Simulation summary

amorphous In-Ga-O with In:Ga = 1:1, Ga atom (neighbours O at 1.84, 1.85, 1.86 and 1.91 Å; nearest metal In at 2.92 Å; 3.78 Å from the defect) at an O vacancy holding one H (charge 0; as H on metal; the missing O was bonded to 1 In and 2 Ga; nearest metals Ga at 2.0 Å, Ga at 2.3 Å, In at 2.4 Å, In at 2.7 Å and In at 3.5 Å) / r2SCAN (remark: not checked against measurements; a learned potential made the glass; this method's Ga and In couplings were 30 to 70% too small in two measured radicals; the isotropic part lacks core polarization; this form is never the stable one in HSE06) / Fermi contact term of the ⁶⁹Ga nucleus 84.5 MHz / ⁶⁹Ga hyperfine tensor eigenvalue closest to zero 79.7 MHz / intermediate-magnitude principal value of the ⁶⁹Ga hyperfine tensor 80.0 MHz / largest-magnitude principal component of the gallium-69 hyperfine interaction 93.6 MHz
glassy InGaZnO$_4$, Ga atom (neighbours O at 1.81, 1.86 and 1.88 Å; nearest metal Zn at 2.68 Å; 1.88 Å from the defect) with the most spin in its sphere at an O vacancy holding one H (charge 0; as H on metal; the missing O was bonded to 1 In, 1 Ga and 1 Zn; nearest metals Ga at 1.9 Å, Zn at 1.9 Å, In at 2.5 Å, Ga at 2.6 Å and In at 2.9 Å) / HSE06 on r2SCAN geometries (remark: not checked against measurements; a learned potential made the glass; it may ionize in a larger cell; this method's Ga and In couplings were 30 to 70% too small in two measured radicals; the isotropic part lacks core polarization; this form is never the stable one in HSE06) / Fermi contact term of the ⁶⁹Ga nucleus 2062 MHz / ⁶⁹Ga hyperfine tensor eigenvalue closest to zero 1980 MHz / intermediate-magnitude principal value of the ⁶⁹Ga hyperfine tensor 1983 MHz / largest-magnitude principal component of the gallium-69 hyperfine interaction 2222 MHz
amorphous Ga-Zn-O with Ga:Zn = 5:1, Ga atom (neighbours O at 1.86, 1.93 and 1.99 Å; nearest metal Ga at 2.94 Å; 3.07 Å from the defect) with the most spin in its sphere at an O vacancy holding one H (charge 0; as H on metal; the missing O was bonded to 2 Ga and 1 Zn; nearest metals Ga at 1.6 Å, Zn at 2.1 Å, Ga at 2.8 Å, Ga at 3.1 Å and Ga at 3.2 Å) / HSE06 on r2SCAN geometries (remark: not checked against measurements; a learned potential made the glass; this method's Ga and In couplings were 30 to 70% too small in two measured radicals; the isotropic part lacks core polarization; this form is never the stable one in HSE06) / Fermi contact term of the ⁶⁹Ga nucleus 4083 MHz / ⁶⁹Ga hyperfine tensor eigenvalue closest to zero 4020 MHz / intermediate-magnitude principal value of the ⁶⁹Ga hyperfine tensor 4023 MHz / largest-magnitude principal component of the gallium-69 hyperfine interaction 4206 MHz
amorphous Ga-Zn-O with Ga:Zn = 1:1, Ga atom (neighbours O at 1.81, 1.88, 1.92, 2.04 and 2.08 Å; nearest metal Ga at 2.88 Å; 4.88 Å from the defect) at an O vacancy (charge +1; the missing O was bonded to 2 Ga and 1 Zn; nearest metals Ga at 1.6 Å, Ga at 2.0 Å, Zn at 2.4 Å, Zn at 3.1 Å and Zn at 3.2 Å) / r2SCAN (remark: not checked against measurements; a learned potential made the glass; this method's Ga and In couplings were 30 to 70% too small in two measured radicals; the isotropic part lacks core polarization; this form is never the stable one in HSE06) / Fermi contact term of the ⁶⁹Ga nucleus 36.3 MHz / ⁶⁹Ga hyperfine tensor eigenvalue closest to zero 33.0 MHz / intermediate-magnitude principal value of the ⁶⁹Ga hyperfine tensor 33.6 MHz / largest-magnitude principal component of the gallium-69 hyperfine interaction 42.1 MHz
amorphous Ga-Zn-O with Ga:Zn = 1:2, Ga atom (neighbours O at 1.82, 1.88 and 1.88 Å; nearest metal Zn at 2.74 Å; 1.73 Å from the defect) with the most spin in its sphere at an O vacancy holding one H (charge 0; as H on metal; the missing O was bonded to 1 Ga and 2 Zn; nearest metals Zn at 1.2 Å, Ga at 1.7 Å, Zn at 2.5 Å, Zn at 3.3 Å and Ga at 3.4 Å) / HSE06 on r2SCAN geometries (remark: not checked against measurements; a learned potential made the glass; it may ionize in a larger cell; this method's Ga and In couplings were 30 to 70% too small in two measured radicals; the isotropic part lacks core polarization; this form is never the stable one in HSE06) / Fermi contact term of the ⁶⁹Ga nucleus 1894 MHz / ⁶⁹Ga hyperfine tensor eigenvalue closest to zero 1829 MHz / intermediate-magnitude principal value of the ⁶⁹Ga hyperfine tensor 1833 MHz / largest-magnitude principal component of the gallium-69 hyperfine interaction 2020 MHz
amorphous Ga-Zn-O with Ga:Zn = 2:1, Ga atom (neighbours O at 1.90, 1.91 and 1.97 Å; nearest metal Zn at 2.87 Å; 4.04 Å from the defect) with the most spin in its sphere at an O vacancy holding one H (charge 0; as H on metal; the missing O was bonded to 2 Ga and 1 Zn; nearest metals Ga at 1.8 Å, Ga at 1.8 Å, Zn at 2.2 Å, Ga at 3.0 Å and Zn at 3.1 Å) / r2SCAN (remark: not checked against measurements; a learned potential made the glass; this method's Ga and In couplings were 30 to 70% too small in two measured radicals; the isotropic part lacks core polarization; this form is never the stable one in HSE06) / Fermi contact term of the ⁶⁹Ga nucleus 4060 MHz / ⁶⁹Ga hyperfine tensor eigenvalue closest to zero 3984 MHz / intermediate-magnitude principal value of the ⁶⁹Ga hyperfine tensor 3985 MHz / largest-magnitude principal component of the gallium-69 hyperfine interaction 4211 MHz